Calculated properties

rev-vdW-DF2 run on reaction Ni(CH2CHCH2)(Cp)* → Ni(CH2CHCH2)* + (Cp)* on Ni/Si-terminated NiSi(010) (axes b < a < c) finished: Ni-C bond length in the transition state (breaking bond) = 2.44 Å, TS imaginary mode frequency with a frozen slab (absolute value) = 70 cm^-1, net Bader charge of the adsorbate at the transition state = -1.37 e, change in forward activation energy on including zero-point energy = -0.01 eV